Simulation summary

At the PBEsol level, a neutral missing Li atom (site 1 of 2) in lithium vanadium oxide Li₃VO₄ (Pmn2₁, orthorhombic) (32-atom supercell, referenced to the pure elements) shows a defect formation enthalpy ΔHf of 5.46 eV. According to PBE+D3(BJ), a neutral missing S atom in ordered MoS₀.₅Se₁.₅ (P3m1, trigonal) (24-atom supercell, referenced to the pure elements) has a defect formation enthalpy ΔHf of 3.61 eV. At the PET-OMat-S (machine-learned potential) level, a neutral Al vacancy in YAlO3 (R32) (40-atom cell, from the pure elements) shows a defect formation enthalpy ΔHf of 8.60 eV. At the r2SCAN level, a neutral missing Si atom (next to 1 Co and 3 Ni) in cobalt nickel silicide CoNi₄Si₁₀ (Immm, orthorhombic) (30-atom supercell, referenced to the pure elements) (remark: doubtful: it includes the strain energy of another functional's geometry) shows a defect formation enthalpy ΔHf of 1.48 eV. At the vdW-DF2 level, a neutral Ga vacancy in β-GaS (P63/mmc) (under +1% of biaxial strain in the (0001) plane, 32-atom cell, Ga-rich) (remark: doubtful: it includes the strain energy of another functional's geometry) shows a defect formation enthalpy ΔHf of 2.80 eV. At the LAK level, neutral Sb on the P site in Al₆As₃SbP₂ (Cm, monoclinic) (36-atom supercell, referenced to the pure elements) (remark: doubtful: it includes the strain energy of another functional's geometry) shows a defect formation enthalpy ΔHf of 1.63 eV. According to revPBE, a neutral missing In atom in scandium indium aluminum nitride ScInAlN₃ (P3m1, trigonal) (24-atom supercell, referenced to the pure elements) (remark: doubtful: it includes the strain energy of another functional's geometry) has a defect formation enthalpy ΔHf of 3.72 eV. At the PBEsol level, a neutral missing Zn atom in cubic spinel In₂ZnO₄ (28-atom supercell, referenced to the pure elements) shows a defect formation enthalpy ΔHf of 6.52 eV.